DFT results

SrCdSSe [R3m, rhombohedral] was studied in PBEsol, where its ρ equals 5.292 g/cm³, its average nearest-neighbor distance ⟨d_NN⟩ equals 2.839 Å, its unit-cell parameter a equals 4.150 Å, its cell parameter along the c axis equals 19.63 Å and its average Cd-site bond length (6 nearest neighbors) equals 2.811 Å.

RbN₃ (rubidium nitride) [R-3m, rhombohedral] was studied in PBEsol, where its ρ equals 2.293 g/cm³, its average nearest-neighbor distance ⟨d_NN⟩ equals 1.635 Å, its unit-cell parameter a equals 4.403 Å, its cell parameter along the c axis equals 16.50 Å and its average Rb-site bond length (6 nearest neighbors) equals 2.985 Å. Measurements on RbN3 (I4/mcm) find a density of 2.788 g/cm³ (293 K).

ZrSn₃S₆Te₂ [P3m1, trigonal] was studied in r2SCAN+D3(BJ), where its ρ equals 4.959 g/cm³, its average nearest-neighbor distance ⟨d_NN⟩ equals 2.636 Å, its unit-cell parameter a equals 3.748 Å, its cell parameter along the c axis equals 24.63 Å and its average Zr-site bond length (3 nearest neighbors) equals 2.535 Å.

Within r2SCAN, Ta₅C₃P₂ [R-3m, rhombohedral] is found to have a ρ of 12.91 g/cm³, an average nearest-neighbor distance ⟨d_NN⟩ of 2.289 Å, a unit-cell parameter a of 3.233 Å, a cell parameter along the c axis of 42.76 Å and a first-shell ⟨d⟩ at the Ta site of 2.231 Å.

Within PBEsol, intermetallic LuNiPd₃In [R3m, rhombohedral] is found to have a ρ of 11.32 g/cm³, an average nearest-neighbor distance ⟨d_NN⟩ of 2.665 Å, a unit-cell parameter a of 5.284 Å, a cell parameter along the c axis of 12.16 Å and an average Lu-site bond length (16 nearest neighbors) of 3.071 Å.

Within r2SCAN, Al₂AgAuO₄ (aluminum silver gold oxide) [P-6m2, hexagonal] is found to have a ρ of 7.932 g/cm³, an average nearest-neighbor distance ⟨d_NN⟩ of 1.967 Å, a unit-cell parameter a of 2.889 Å and a cell parameter along the c axis of 12.24 Å.

Within r2SCAN, intermetallic SrHg₃Ga [I4mm, tetragonal] is found to have a ρ of 9.853 g/cm³, an average nearest-neighbor distance ⟨d_NN⟩ of 2.837 Å, a unit-cell parameter a of 4.734 Å, a cell parameter along the c axis of 11.41 Å and a first-shell ⟨d⟩ at the Hg site of 2.857 Å.

Within r2SCAN, intermetallic MgScZn [P4/nmm, tetragonal] is found to have a ρ of 3.763 g/cm³, an average nearest-neighbor distance ⟨d_NN⟩ of 2.845 Å, a unit-cell parameter a of 3.239 Å, a cell parameter along the c axis of 11.33 Å and an average Sc-site bond length (13 nearest neighbors) of 3.158 Å.

PbZnSe2 [I-42d] was studied in PBEsol, where its ρ equals 6.997 g/cm³, its average nearest-neighbor distance ⟨d_NN⟩ equals 2.574 Å, its unit-cell parameter a equals 7.025 Å, its cell parameter along the c axis equals 8.281 Å and its average Pb-site bond length (4 nearest neighbors) equals 2.980 Å.

KYNb₂O₆ (potassium yttrium niobium oxide) [I-42m, tetragonal] was studied in r2SCAN, where its ρ equals 5.422 g/cm³, its average nearest-neighbor distance ⟨d_NN⟩ equals 2.125 Å, its unit-cell parameter a equals 5.577 Å, its cell parameter along the c axis equals 8.071 Å and its average Y-site bond length (12 nearest neighbors) equals 2.815 Å.

KAcFeH₆ (potassium actinium iron hydride) [P3m1, trigonal] was studied in PBEsol, where its ρ equals 5.518 g/cm³, its average nearest-neighbor distance ⟨d_NN⟩ equals 1.820 Å, its unit-cell parameter a equals 5.029 Å, its cell parameter along the c axis equals 4.507 Å and its average K-site bond length (9 nearest neighbors) equals 2.616 Å.

Within PBEsol, Nb2Fe3Al [P4/mmm] is found to have a ρ of 8.045 g/cm³, an average nearest-neighbor distance ⟨d_NN⟩ of 2.559 Å, a unit-cell parameter a of 2.978 Å, a cell parameter along the c axis of 8.851 Å and an average Nb-site bond length (8 nearest neighbors) of 2.582 Å.

Be₃Hg₂Zn₃S₈ (beryllium mercury zinc sulfide) [P3m1, trigonal] was studied in HSE06, where its ρ equals 4.792 g/cm³, its average nearest-neighbor distance ⟨d_NN⟩ equals 2.232 Å, its unit-cell parameter a equals 3.745 Å, its cell parameter along the c axis equals 25.12 Å and its average Be-site bond length (4 nearest neighbors) equals 2.204 Å.

Within r2SCAN, intermetallic CaCu₄In [F-43m, cubic] ((110) biaxial strain, ε = +1%) is found to have a ρ of 7.204 g/cm³, an average nearest-neighbor distance ⟨d_NN⟩ of 2.674 Å, a minimum first-shell coordination distance d_min of In of 2.964 Å, a longest In–X distance (X = first-shell neighbor) of 3.138 Å and a lattice strain Δd/d_0 of the (110) planes of -0.805 %.

CdSe (cadmium selenide) [R-3m, rhombohedral] was studied in HSE06+D3, where its ρ equals 5.176 g/cm³, its average nearest-neighbor distance ⟨d_NN⟩ equals 2.631 Å, its unit-cell parameter a equals 4.421 Å, its cell parameter along the c axis equals 21.77 Å and its average Cd-site bond length (4 nearest neighbors) equals 2.689 Å. In the lab, CdSe (P63mc) shows a density of 5.66 g/cm³.

GaBiTe₂ (gallium bismuth telluride) [P-1, triclinic] was studied in PBEsol, where its ρ equals 7.511 g/cm³, its average nearest-neighbor distance ⟨d_NN⟩ equals 2.901 Å, its unit-cell parameter a equals 4.047 Å, its b-axis lattice constant equals 7.388 Å, its cell parameter along the c axis equals 8.366 Å and its average Te-site bond length (4 nearest neighbors) equals 2.943 Å.